Computed values

[r2SCAN] As4Ca5P4 in C2/m, evaluated at temperature T = 300 K: a-axis lattice thermal conductivity = 3.3 W m-1 K-1, lattice thermal conductivity κl in the b direction = 3.1 W m-1 K-1, κL along c = 3.9 W m-1 K-1
[r2SCAN+rVV10] CsNdTe3Zn in Cmcm, evaluated at temperature T = 300 K: a-axis lattice thermal conductivity = 1.5 W m-1 K-1, lattice thermal conductivity κl in the b direction = 0.40 W m-1 K-1, κL along c = 0.88 W m-1 K-1
[r2SCAN+rVV10] Rb2Si2S5 in C2/c, at 300 K: a-axis lattice thermal conductivity = 0.54 W m-1 K-1, lattice thermal conductivity κl in the b direction = 0.44 W m-1 K-1, κL along c = 0.45 W m-1 K-1
[r2SCAN+rVV10] WTeSe in P-6m2, at 300 K: a-axis lattice thermal conductivity = 34 W m-1 K-1, lattice thermal conductivity κl in the b direction = 34 W m-1 K-1, κL along c = 1.3 W m-1 K-1
[r2SCAN+rVV10] InS in P63/mmc, evaluated at temperature T = 600 K: lattice thermal conductivity κL = 4.7 W m-1 K-1, phonon thermal conductivity of the isotopically pure crystal = 4.7 W m-1 K-1, phonon thermal conductivity κph in grains of size 100 nm = 3.1 W m-1 K-1, thermal diffusivity due to phonons = 3.1 mm²/s, volumetric heat capacity at constant volume = 1.53 MJ/(m³ K), mode-heat-capacity-weighted average anharmonic linewidth as a percentage of frequency = 1.8
[r2SCAN] KLiZnO2 in C2/m, at 300 K: lattice thermal conductivity κL = 4.0 W m-1 K-1, phonon thermal conductivity of the isotopically pure crystal = 4.0 W m-1 K-1, phonon thermal conductivity κph in grains of size 100 nm = 3.2 W m-1 K-1, thermal diffusivity due to phonons = 1.5 mm²/s, volumetric heat capacity at constant volume = 2.65 MJ/(m³ K), mode-heat-capacity-weighted average anharmonic linewidth as a percentage of frequency = 2.9
[r2SCAN+rVV10] ordered W0.5Mo0.5Te2 in P-6m2, evaluated at temperature T = 600 K: a-axis lattice thermal conductivity = 12 W m-1 K-1, lattice thermal conductivity κl in the b direction = 12 W m-1 K-1, κL along c = 0.83 W m-1 K-1
[r2SCAN] chalcopyrite As2BeSi, evaluated at temperature T = 300 K: lattice thermal conductivity κL = 120 W m-1 K-1, phonon thermal conductivity of the isotopically pure crystal = 120 W m-1 K-1, phonon thermal conductivity κph in grains of size 100 nm = 29 W m-1 K-1, thermal diffusivity due to phonons = 69 mm²/s, volumetric heat capacity at constant volume = 1.79 MJ/(m³ K), mode-heat-capacity-weighted average anharmonic linewidth as a percentage of frequency = 0.21
[r2SCAN] montebrasite (AlHLiO5P), evaluated at temperature T = 600 K: a-axis lattice thermal conductivity = 4.8 W m-1 K-1, lattice thermal conductivity κl in the b direction = 5.5 W m-1 K-1, κL along c = 4.3 W m-1 K-1
[r2SCAN] GeIr in Pnma, evaluated at temperature T = 600 K (remark: metallic, and in good metals electrons carry most of the heat; by r2SCAN, their part is 21 W/(m K) at 300 K; the lattice part leaves out scattering by electrons, so may be too high): lattice thermal conductivity κL = 2.1 W m-1 K-1, phonon thermal conductivity of the isotopically pure crystal = 2.1 W m-1 K-1, phonon thermal conductivity κph in grains of size 100 nm = 1.6 W m-1 K-1, thermal diffusivity due to phonons = 0.80 mm²/s, volumetric heat capacity at constant volume = 2.62 MJ/(m³ K), mode-heat-capacity-weighted average anharmonic linewidth as a percentage of frequency = 5.5
[r2SCAN] BaMnS5Y2 in I4/mcm, evaluated at temperature T = 300 K: a-axis lattice thermal conductivity = 1.2 W m-1 K-1, lattice thermal conductivity κl in the b direction = 1.2 W m-1 K-1, κL along c = 1.1 W m-1 K-1
[r2SCAN+U] inverse spinel NiFe2O4 in Imma, at 300 K: a-axis lattice thermal conductivity = 30 W m-1 K-1, lattice thermal conductivity κl in the b direction = 29 W m-1 K-1, κL along c = 28 W m-1 K-1 [measured: NiFe2O4 (inverse spinel, Fd-3m): thermal conductivity 3.8 W/(m K) (298 K, approximate value)]
[r2SCAN+U] IrMnO6Zn in P-31c, evaluated at temperature T = 600 K: lattice thermal conductivity κL = 4.0 W m-1 K-1, phonon thermal conductivity of the isotopically pure crystal = 4.0 W m-1 K-1, phonon thermal conductivity κph in grains of size 100 nm = 3.1 W m-1 K-1, thermal diffusivity due to phonons = 1.1 mm²/s, volumetric heat capacity at constant volume = 3.64 MJ/(m³ K), mode-heat-capacity-weighted average anharmonic linewidth as a percentage of frequency = 3.4
[r2SCAN] Bi2O5Sr2 in P21/m, evaluated at temperature T = 600 K: a-axis lattice thermal conductivity = 1.2 W m-1 K-1, lattice thermal conductivity κl in the b direction = 1.9 W m-1 K-1, κL along c = 1.9 W m-1 K-1
[r2SCAN] Ca2Ge7O16 in P-4b2, at 600 K: a-axis lattice thermal conductivity = 1.3 W m-1 K-1, lattice thermal conductivity κl in the b direction = 1.3 W m-1 K-1, κL along c = 2.4 W m-1 K-1
[r2SCAN] Be2SnGeP4 in I-4, at 300 K: a-axis lattice thermal conductivity = 42 W m-1 K-1, lattice thermal conductivity κl in the b direction = 42 W m-1 K-1, κL along c = 36 W m-1 K-1